Simulation summary

formula, space group, theory, surface energy σ [J/m^2]
(0001)-oriented Mn2Co8Ir10B surface, P63/mmc, r²SCAN, 1.83